Simulation summary

PET-OMAD-S (machine-learned potential) gives Ge₆SiSn (R3m, no. 160) (+2% biaxial strain in the (11-20) plane) an elastic strain energy of 7.464 meV per atom and a mean in-plane stress σ∥ (positive = tensile) of 2.450 GPa.

GGA-PBEsol gives Al₂AsP (R3m, no. 160) (-1% uniaxial strain along [1-100]) an elastic strain energy of 0.790 meV per atom and a tension-positive uniaxial stress of -1.134 GPa.

PBE+D3(BJ) gives AlBNP (P6̄m2, no. 187) (+2% biaxial strain in the (0001) plane) an elastic strain energy of 19.96 meV per atom and a mean in-plane stress σ∥ (positive = tensile) of 10.90 GPa.

rigid-ion Morse (force field) predicts that MgZn3O4 (P3m1) (+1% biaxial strain in the (0001) plane) has an elastic strain energy of 1.162 meV per atom and a mean in-plane stress σ∥ (positive = tensile) of 1.545 GPa.

PET-OMat-S+D3(BJ) (machine-learned potential) gives ZrTe5 (Cmcm) (+3% uniaxial strain along [100], other dimensions held) an elastic strain energy of 5.504 meV per atom and a tension-positive uniaxial stress of 1.901 GPa.

rigid-ion Morse (force field) predicts that alpha-quartz germanium dioxide (-2% biaxial strain in the (10-10) plane) has an elastic strain energy of 1.422 meV per atom and a mean in-plane stress σ∥ (positive = tensile) of -0.732 GPa.

SevenNet-0 (machine-learned potential) gives Al₂As₃Ga (P3m1, no. 156) (+0.5% biaxial strain in the (0001) plane) an elastic strain energy of 0.476 meV per atom and a mean in-plane stress σ∥ (positive = tensile) of 0.638 GPa.

rev-vdW-DF2 gives rhombohedral molybdenum disulfide (+0.75% biaxial strain in the (0001) plane) an elastic strain energy of 1.602 meV per atom and a mean in-plane stress σ∥ (positive = tensile) of 1.984 GPa.

MACE-MPA-0 (machine-learned potential) gives GeSi3 (C2) (-1.5% biaxial strain in the (001) plane) an elastic strain energy of 3.634 meV per atom and a mean in-plane stress σ∥ (positive = tensile) of -1.761 GPa.

PET-OMAD-S (machine-learned potential) gives lithium niobate (P2₁/c, no. 14) (-2.25% uniaxial strain along [100]) an elastic strain energy of 0.968 meV per atom and a tension-positive uniaxial stress of -1.147 GPa.

GGA-PBEsol gives rutile (titanium dioxide) (-1% biaxial strain in the (001) plane) an elastic strain energy of 2.746 meV per atom and a mean in-plane stress σ∥ (positive = tensile) of -3.823 GPa.

GGA-PBEsol gives cesium tin(IV) iodide (Fm3̄m, no. 225) (+2% uniaxial strain along [001], other dimensions held) an elastic strain energy of 0.630 meV per atom and a tension-positive uniaxial stress of 0.268 GPa.